Computed values

Compound, Symmetry, Theory, Largest local moment [μB], μ_0M_s [T], Unsigned degree of spin polarisation at EF [%], Energy advantage of parallel spin alignment over the best alternative arrangement [meV per magnetic atom]
niobium chromium carbide Nb2Cr4C3, C2/m, r2SCAN, 3.43, 0.00, 0.00, -381